[r2SCAN meta-GGA] Ba2PdCuSb2 (P-6m2): density of states within about 0.2 eV of the Fermi level = 0.279 states/eV per atom, Drude plasma energy (mean over directions) = 3.101 eV, Drude plasma energy (in the basal plane) = 3.796 eV, Drude plasma energy (along c) = 0.181 eV, resistivity times mean free path, ρλ (mean over directions) = 35.86 10⁻¹⁶ Ω m², resistivity times mean free path, ρλ (in the basal plane) = 23.94 10⁻¹⁶ Ω m²
[r2SCAN-L] Cu₃Hf₂Rh (P4mm): density of states within about 0.2 eV of the Fermi level = 0.496 states/eV per atom
[optB88-vdW] NSnSr (P4/nmm): density of states within about 0.2 eV of the Fermi level = 0.213 states/eV per atom
[HSE06 hybrid DFT] Cd₂SnTi (P4/mmm): density of states within about 0.2 eV of the Fermi level = 0.323 states/eV per atom, mean Fermi velocity = 6.339 10⁵ m/s, shear modulus (Hill average) = 40.00 GPa, Young's modulus (Hill average) = 103.8 GPa, elastic constant C11 = 146.9 GPa, elastic constant C12 = 63.97 GPa
[HSE06 hybrid DFT] Ag₂In₂SbSn (P4mm): density of states within about 0.2 eV of the Fermi level = 0.304 states/eV per atom
[DFT (PBEsol)] Ag₂Gd₃Ni (P4/mmm): density of states within about 0.2 eV of the Fermi level = 0.965 states/eV per atom, spin polarisation near the Fermi level = -10.51 %, shear modulus (Hill average) = 23.83 GPa, Young's modulus (Hill average) = 64.55 GPa, elastic constant C11 = 96.34 GPa, elastic constant C12 = 59.65 GPa
[r2SCAN meta-GGA] V5Mo (P-3m1), +2.4% biaxial strain in the (0001) plane, other dimensions held: density of states within about 0.2 eV of the Fermi level = 1.454 states/eV per atom, energy relative to the unstrained cell = 20.48 meV/atom, mean in-plane stress, positive in tension = 9.235 GPa
[HISS] Mo₃Nb₅ (P4/mmm), +2% biaxial strain parallel to (100), zero out-of-plane strain: density of states within about 0.2 eV of the Fermi level = 0.769 states/eV per atom, energy relative to the unstrained cell = 21.09 meV/atom, mean in-plane stress, positive in tension = 9.472 GPa